{"formula": "amorphous InGaZnO_x (In/Ga/Zn molar ratio 1/3/6)", "case": "H atom (of a hydroxyl; nearest O at 1.005 and 1.69 Å; its O has Ga at 1.90 Å (which has 4 O), Zn at 2.08 Å (4 O), Zn at 2.18 Å (4 O)) at interstitial H (charge -1; as a hydroxyl; nearest metals Ga at 2.3 Å, Zn at 2.4 Å, Zn at 2.7 Å, Zn at 2.8 Å and In at 3.0 Å)", "xc": "r²SCAN", "remark": "such values missed their lab check, which had only other elements; a learned potential made the glass; metals trap two of the electrons, and in HSE06 such forms are almost never as stable as charge +1", "electric quadrupole coupling constant C_Q of the ²H nucleus [MHz]": 0.185, "asymmetry parameter of the nuclear quadrupole interaction": 0.09}